Calculated properties

Ca-substituted polar orthorhombic ZrO2 with Ca on 3.12% of cation sites, having compensating vacancies on 1.56% and uncompensated vacancies on 3.12% of its O sites, cell and ions relaxed to zero stress, single Zr31CaO61 SQS cell
functional: r2SCAN+rVV10
mean Bader charge of Ca: 1.58 e
mean Bader charge of Zr: 2.61 e
mean Bader charge of O: -1.35 e